Simulation summary

Sc2RuIn2 [I4/mmm] by DFT (r2SCAN) -> Bader partial charge averaged over Sc sites 1.43 e, Bader partial charge averaged over Ru sites -1.93 e, Bader partial charge averaged over In sites -0.46 e
CsLa2CuTeSe3 [Cmcm] by r²SCAN+rVV10 -> Bader partial charge averaged over Cs sites 0.79 e, Bader partial charge averaged over La sites 1.79 e, Bader partial charge averaged over Cu sites 0.35 e, Bader partial charge averaged over Te sites -1.25 e, Bader partial charge averaged over Se sites -1.16 e
Cs2Au2VTe4 [C222] by r²SCAN+rVV10 -> Bader partial charge averaged over Cs sites 0.77 e, Bader partial charge averaged over Au sites -0.33 e, Bader partial charge averaged over V sites 1.19 e, Bader partial charge averaged over Te sites -0.52 e
Ti2CuAl [P4/mmm] by DFT (r2SCAN) -> Bader partial charge averaged over Ti sites 0.97 e, Bader partial charge averaged over Cu sites -1.14 e, Bader partial charge averaged over Al sites -0.81 e
MgVNi14 [P4/mmm] by DFT (r2SCAN) -> Bader partial charge averaged over Mg sites 1.59 e, Bader partial charge averaged over V sites 1.14 e, Bader partial charge averaged over Ni sites -0.20 e
Zr8Fe2Pd [C2/m] by DFT (r2SCAN) -> Bader partial charge averaged over Zr sites 0.79 e, Bader partial charge averaged over Fe sites -2.09 e, Bader partial charge averaged over Pd sites -2.12 e
SrHf(AsO4)2 [C2/m] by DFT (r2SCAN) -> Bader partial charge averaged over Sr sites 1.72 e, Bader partial charge averaged over Hf sites 2.81 e, Bader partial charge averaged over As sites 2.86 e, Bader partial charge averaged over O sites -1.28 e
Ce2H2TeSe [P-3m1] by DFT (r2SCAN) -> Bader partial charge averaged over Ce sites 1.76 e, Bader partial charge averaged over H sites -0.61 e, Bader partial charge averaged over Te sites -1.08 e, Bader partial charge averaged over Se sites -1.22 e